Within r²SCAN ΔSCF on r²SCAN+rVV10 geometries, an F atom (in C4F3; bonded to C; F-C 1.34 Å) of reacted hexafluorobutadiene (split into 3 × F (on Al and Ru) and C4F3 (on Al and Ru)) on bare RuAl (110) substrate (adsorbate coverage of 1.00 per nm²) (remark: not checked against measurements; other products may be lower) is found to have a core-level F 1s binding-energy shift (relative to F bonded to C in gaseous C4F6, 1.35 Å from its heavy neighbour, after adding the adsorbate-free surface's work function) of -2.76 eV, an initial-state part of the F 1s shift (relative to F bonded to C in gaseous C4F6, 1.35 Å from its heavy neighbour, after adding the adsorbate-free surface's work function) of -0.15 eV and a final-state (screening) part of the F 1s shift (relative to F bonded to C in gaseous C4F6, 1.35 Å from its heavy neighbour, after adding the adsorbate-free surface's work function) of -2.61 eV.